First-principles data

Calculations on SrHf14Si9 (space group P1) (far pair) with DFT (PBEsol) (remark: doubtful: the reference from which the result counts may be unsound) yield an interaction energy of the pair (negative for attraction) of 1.058 eV.

With DFT (PBEsol), we obtain for Pt substituting for Rh (Pt(Rh)) in KRhO2 (space group R-3m) (1 in 7) (remark: doubtful: two programs disagree under PBEsol) a substitution energy of 1.81 eV.

Calculations on Zn2SiGeP3Sb (space group P1) with HISS (remark: doubtful) yield an electron effective mass of 0.45 m_e.

Calculations on a neutral Mg vacancy defect (v(Mg)) (site 3 of 4) in Mg3Y2 (space group P4/mmm) (40-atom cell, Y-rich) with DFT (PBEsol) yield a formation energy of 1.14 eV.

With SCAN+rVV10, we obtain for neutral antisite N on the P sublattice (N(P)) in B3N2P (space group C222) (24-atom cell) a calculated widest gap near the Fermi level of 2.165 eV and a calculated gap between filled and empty levels of 2.165 eV.

With SG4, we obtain for MgZn3S4(010) (space group Cm) (7.7 Å film) (remark: doubtful: it includes the strain energy of another functional's geometry) a surface energy of 0.43 J/m2.

Calculations on TaW2MoSe8 (space group P-6m2) with r²SCAN-L yield a density of states within about 0.4 eV of the Fermi level of 0.216 states/eV per atom.

With r2SCAN meta-GGA, we obtain for Cu substituting for Au in ZrAu2Ga (space group Fm-3m) (1 in 16) a substitution energy of 0.47 eV.

With r²SCAN+SOC, we obtain for IrAu2Zn5 (space group C2/m) a density of states within about 0.4 eV of the Fermi level of 0.280 states/eV per atom.

With HSE06 hybrid DFT, we obtain for Be2In4SiGeN8 (space group Amm2) a mean distance from Ge to its 4 nearest neighbours of 1.881 Å.

With HSE06 hybrid DFT, we obtain for P substituting for Ge (P(Ge)) in pyrite-type GeN2 (1 in 8) a calculated widest gap near the Fermi level of 2.311 eV and a calculated gap between filled and empty levels of 0.000 eV.

With r2SCAN meta-GGA, we obtain for Cl substituting for O (Cl(O)) in LaGaOS2 (space group Pbcm) (1 in 8) a lattice constant a of 5.820 Å, a lattice constant b of 11.51 Å, a lattice constant c of 5.675 Å, a mean distance from the doped site to its 2 nearest neighbours of 2.569 Å and a change in volume per atom of 2.340 %.

Calculations on Rb2TeBr4I2 (space group I4/m) with r2SCAN meta-GGA yield a hole mass (harmonic mean over directions) of 1.182 m_e.

Calculations on Sb substituting for Se (next to 2 Cd and 2 Hg) in Cd2HgSe2Te (space group Cm) (1 in 12) with HSE06 hybrid DFT yield a substitution energy of 2.08 eV.

With r2SCAN meta-GGA, we obtain for Sn5Se5S (space group C2/m) a volume of 27.0 Å³/atom.

With DFT-LDA, we obtain for Sn substituting for Sb in BiSbAs2 (space group R3m) (1 in 7) (remark: doubtful: it includes the strain energy of another functional's geometry) a substitution energy of -0.32 eV.